crystal  space group  theory  remark  mixing energy relative to CrFe$_{2}$Si and MoFe$_{2}$Si in the Fm-3m structure [meV atom⁻¹]
Cr$_{2}$MoFe$_{6}$Si$_{3}$  No. 71  r2SCAN  doubtful: the cell and its end members may not have kept one structure  12.38